{"compound": "LaMn2Si2", "space_group": "I4/mmm", "system": "double counting: fixed, kelvin: 600", "method": "r2SCAN+DMFT at 600 K with a fixed double counting, paramagnetic", "DMFT-calculated electronic gap of the paramagnet [eV]": 0.0, "largest long-lived local moment along one axis in paramagnetic DMFT [μ_B]": 2.68, "maximum DMFT instantaneous local moment √⟨m_z²⟩ [μ_B]": 3.09}
{"compound": "TiPd₂Al₃", "space_group": "P4/mmm", "method": "PBEsol+DMFT at 600 K with a fixed double counting, paramagnetic", "DMFT-calculated electronic gap of the paramagnet [eV]": 0.0, "DMFT mass enhancement 1/Z": 1.14, "Sommerfeld coefficient γ per formula unit from DMFT [mJ/(mol K²)]": 7.5, "DMFT local moment μ_loc (instantaneous) [μ_B]": 1.643, "DMFT local moment m_loc on long timescales [μ_B]": 0.24}
{"compound": "cuprokalininite (CuCr₂S₄)", "system": "double counting: following, bands: pbesol, kelvin: 600", "experimental value": "CuCr2S4 (spinel, Fd-3m): band gap 0 eV (metallic, no gap)", "method": "PBEsol+DMFT at 600 K, paramagnetic", "DMFT-calculated electronic gap of the paramagnet [eV]": 0.0, "largest long-lived local moment along one axis in paramagnetic DMFT [μ_B]": 2.96, "maximum DMFT instantaneous local moment √⟨m_z²⟩ [μ_B]": 3.22}
{"compound": "Nb6Mo5Ir", "space_group": "Immm", "method": "PBEsol+DMFT at 600 K with a fixed double counting, paramagnetic", "DMFT-calculated electronic gap of the paramagnet [eV]": 0.0, "DMFT mass enhancement 1/Z": 1.08, "Sommerfeld coefficient γ per formula unit from DMFT [mJ/(mol K²)]": 17.1, "maximum DMFT instantaneous local moment √⟨m_z²⟩ [μ_B]": 1.74, "largest long-lived local moment along one axis in paramagnetic DMFT [μ_B]": 0.10}